First-principles data

Calculations on Ga-site Bi in β-Ga2O3 (in its lowest form at each charge) with DD-r2SCAN (remark: the supercell may bias an open shell's anisotropy; not checked against measurements) yield a slope of defect formation energy vs. (001) biaxial tensile strain, charge state +1, Fermi level at VBM of -232 meV/% and a ∂E_form/∂ε for [100] uniaxial loading with free lateral relaxation, tensile strain positive, charge +1, Fermi energy at the VBM of -41 meV/%.
With r2SCAN+rVV10, we obtain for the reaction Si-CH3 + NH3 → Si-NH2 + CH4 of one molecule with one Si-CH3 bond in low-k organosilicate glass (SiCOH) with a 1:3 CH3:Si ratio (Si30C10O55H30 supercell) (mean over 3 typical bonds) (remark: barely checked against measurements; the glass is a bond-switching model; probably about 0.2 eV too low, to judge by coupled cluster on molecules) a transition-state energy relative to the gas-phase molecule and pristine glass of 2.10 eV and an E_act with respect to the molecule's most favorable state next to the bond of 2.46 eV.
With rev-vdW-DF2//r2SCAN+rVV10, we obtain for the reaction HfCp2Cl2 → C10H9Cl2Hf* + H* (by C-H scission; HfCp2Cl2 = dichlorobis(cyclopentadienyl)hafnium) at a full inhibitor layer of butanethiol (bound by BuSH → C4H9S* + ½ H2; 5.7 per nm²) on Ru(0001) (clean surface) (1.57 nm² cell) (remark: not checked against measurements; a surface atom is drawn up, over an unknown barrier; from a constrained structure, not a true saddle; the inhibitors move aside, over an unknown barrier) a TS energy relative to separated reactants of 6.63 eV, an activation energy Ea referenced to the adsorbed state of 7.13 eV and an inhibitor-induced shift in transition-state energy (inhibited minus uninhibited surface, each at its best site) of 8.24 eV.
Calculations on an O atom (bonded to 2 In and 1 Ga; 2.77 Å from the defect) at interstitial H (charge -1; as a hydroxyl; nearest metals In at 2.6 Å, In at 2.6 Å, Zn at 2.7 Å, Zn at 2.8 Å and Zn at 3.0 Å) in amorphous In-Ga-Zn-O (In:Ga:Zn = 2:1:2) with r²SCAN (remark: not checked against measurements; a learned potential made the glass; it may ionize in a larger cell; metals trap two of the electrons, and in HSE06 such forms are almost never as stable as charge +1; includes a lasting rearrangement of the glass; without the cell's charged background, about 0.2 eV higher per unit of positive charge; with the core hole its sign may differ) yield an initial-state chemical shift of the O 1s binding energy from its mean in the defect-free film of -0.41 eV and a defect-induced initial-state shift in the O 1s binding energy of the same atom of 0.09 eV.
With ωB97M-V//ωB97X-D3(BJ), we obtain for the gas-phase dissociation GaH3(NHMe2) → GaH3 + HNMe2 (remark: not checked against measurements) a bond dissociation energy (BDE) at 0 K of 1.03 eV.
With r2SCAN ΔSCF on r2SCAN+rVV10 geometries, we obtain for a C atom (in C13H17HfO; bonded to H, 2 C and Hf; one of 8 alike) of the adsorbed product of the step N-H* + Hf(MeCp)2Me(OMe) → N-Hf(MeCp)2(OMe)* + CH4 on β-Si3N4(0001) surface with 6.0 NH2 and 6.0 NH groups per nm² (coverage 0.67 per nm²) (remark: not checked against measurements; the product may have lower forms) a core-level C 1s binding-energy shift (relative to C bonded to H, 2 C and Hf in gaseous Hf(MeCp)2Me(OMe), 1.42, 1.42 and 2.50 Å from its heavy neighbours) of -1.00 eV, an initial-state part of the C 1s shift (relative to C bonded to H, 2 C and Hf in gaseous Hf(MeCp)2Me(OMe), 1.42, 1.42 and 2.50 Å from its heavy neighbours) of -0.13 eV and a final-state (screening) part of the C 1s shift (relative to C bonded to H, 2 C and Hf in gaseous Hf(MeCp)2Me(OMe), 1.42, 1.42 and 2.50 Å from its heavy neighbours) of -0.87 eV.
Calculations on the etch step (*O)3Hf(OH) + HCl(g) → (*O)3HfCl + H2O(g) (HCl replacing OH; Hf in place of the reacting Si atom) on α-cristobalite SiO2(101) at a single-silanol coverage of 4.9 groups/nm² (1.63 nm² cell) with RPBE//r2SCAN+rVV10 (remark: r2SCAN+rVV10 missed its lab check on barriers; a higher saddle may lie on the way; the saddle covers only a later part of the step; the saddle covers only part of the step) yield a transition-state energy relative to the adsorbed products of 0.17 eV.
With LC-ωPBE-D3(BJ)/SMD//B3LYP-D4, we obtain for the reaction In(OH)2(H2O)-PH2 + CH3COOH (aq, In-P cleavage, InP cluster model) (3 further explicit waters, etchant at 1 mol/L, a path on which the metal first binds the new group) (remark: this method missed its lab check; includes the metal's uptake of water; the metal may hold too few waters) a G_rel of the reactant complex (RC) at 25 °C, with the infinitely separated reactants set to zero of -16.1 kJ mol⁻¹, a Gibbs energy of the first transition state relative to the separated reactants (2 In-O bonds form, 25 °C) of 38.2 kJ/mol, a G_rel of the 1st intermediate (intact bond, new metal-bound group other than H2O, T = 25 °C, referenced to separated reactants) of -44.0 kJ mol⁻¹, a ΔG(TS2, 3 H transfers) vs. separated reactants at 25 °C of 40.9 kJ mol⁻¹, a G(INT2) − G(separated reactants) at 25 °C (bond intact, new non-aqua ligand on the metal) of -11.4 kJ mol⁻¹ and a TS3 free energy vs. free reactants (In-O bond rupture, 25 °C) of -4.2 kJ mol⁻¹.
Calculations on an O atom (bonded to 3 In and 1 Zn; 3.59 Å from the defect) at an O vacancy (charge +2; the missing O was bonded to 3 In and 1 Zn; nearest metals In at 2.3 Å, In at 2.3 Å, Zn at 2.6 Å, In at 2.6 Å and In at 3.7 Å) in amorphous In-Ga-Zn-O (In:Ga:Zn = 5:1:3) with HSE06 on r2SCAN geometries (remark: such values missed their lab check; a learned potential made the glass) yield a ¹⁷O NMR quadrupolar coupling parameter C_Q of -2.77 MHz.
Calculations on HfO2 (Pbcn, SG 60) with tin at 37.5% of cation sites (stress-free, one quasi-random Hf20Sn12O64 cell) with HSE06 on r2SCAN+rVV10 geometries (remark: not checked against measurements) yield a calculated bandgap (counting any defect levels) of 5.04 eV.
With r2SCAN-D4//ωB97X-D3(BJ), we obtain for the gas-phase dissociation In(NCO)3 → In(NCO)2 + NCO (remark: not checked against measurements) a bond dissociation energy (BDE) at 0 K of 3.30 eV.
With r2SCAN+rVV10, we obtain for initially bare Ni(110), after adsorbing 5.9 H per nm² (0.68 nm² cell) (remark: from a provisional projection; its electronic state is in doubt) an ICOHP(H-Ni), mean for added H bonded to 3 Ni of -1.56 eV and a mean ICOBI per H–Ni bond, added H with 3 Ni neighbours of 0.21.